DFT results

HgZn₆S₅Se₂ [Cm, no. 8], nitrogen-on-sulfur substitution (NS) (site 1 of 5), 1 in every 15 substituted / HSE06 hybrid DFT / calculated max. energy gap near E_F: 1.324 eV / calculated HOMO-LUMO energy gap ΔE_HL: 0.000 eV
YSc₂In₃N₆ [Cm, no. 8] / rSCAN (remark: doubtful: it includes the strain energy of another functional's geometry) / heat of formation: -1.01 eV/atom
BaSb₂O₆ [P3̄1m, no. 162] / GGA-PBEsol / calculated band gap E_g: 3.01 eV
Ag3Sn, (0001) film, about 7 Å thick, with Pb for the outermost Sn / r2SCAN+rVV10 / workfunction: 4.41 eV
LiNbO₂ [P6₃/mmc, no. 194], silver-on-niobium substitution (AgNb), 1 in every 8 substituted / vdW-DF2 (remark: doubtful: the moment doesn't fit the electron count, so bands are partly filled on this k-mesh) / total spin magnetic moment of the cell: 0.994 Bohr magnetons / largest local spin magnetic moment μ_spin: 0.210 Bohr magnetons
PtCuAl, (110) film, about 8 Å thick, with Co for the outermost Cu / DFT-LDA / net magnetic moment μ: 0.27 μB/atom
HfNb2Cr2N5 [R3m], Mo substituting for Cr (site 1 of 2), 1 in 8 / OFR2 (remark: doubtful: the cells may differ in a second way, such as a distortion that only some of them made, so their differences needn't come from the stated change) / density of states N(E) averaged over approximately E_F ± 0.4 eV: 0.349 states/eV per atom / spin polarization near the Fermi level: -6.60 % / total spin magnetic moment of the cell: 15.32 Bohr magnetons
Li₅CuO₄ [C2/m, no. 12], neutral copper vacancy (VCu), simulation box of 40 atoms / r2SCAN-L / total spin magnetic moment of the cell: 3 Bohr magnetons / largest local spin magnetic moment μ_spin: 0.542 Bohr magnetons
Cs₂Li₃GaO₄ [Ibam, no. 72], neutral gallium-on-lithium antisite (GaLi) (site 1 of 2), pure-element reservoirs, 40-atom supercell / HSE06 hybrid DFT (remark: doubtful: it includes the strain energy of another functional's geometry) / energy of formation: 3.99 eV
PtPdSi [Pm, no. 6], arsenic-on-silicon substitution (AsSi) (site 3 of 3), 1 in every 12 substituted / PET-MAD-S 1.6 (machine-learned potential) / ΔE_sub: 1.51 eV
ringwoodite (Mg₂SiO₄), zirconium-on-magnesium substitution (ZrMg), 1 in every 8 substituted / HSE06 hybrid DFT / ΔE_sub: 2.85 eV
Se₂S [P2₁, no. 4], neutral sulfur vacancy (VS), 48-atom supercell, S-rich conditions / r2SCAN+D3(BJ) / energy of formation: 1.23 eV
BiSeO₃Cl [P2₁2₁2₁, no. 19], neutral oxygen self-interstitial (Oᵢ), pure-element reservoirs, 24-atom supercell / HSE06 hybrid DFT / energy of formation: 0.82 eV
Fr₄TeO₅ [I4, no. 79], vanadium-on-tellurium substitution, 1 in every 4 substituted / r2SCAN meta-GGA (remark: doubtful: the cell's symmetry or starting geometry may have kept it from a lower structure) / ΔE_sub: -3.52 eV
Mo₂Al [P3̄m1, no. 164], (101̄1) slab, film thickness 8.8 Å / GGA-PBEsol / surface energy: 2.60 J/m^2
Zr2TiPd2Ni2As4 [Pm] / HSEsol / calculated band gap E_g: 0.00 eV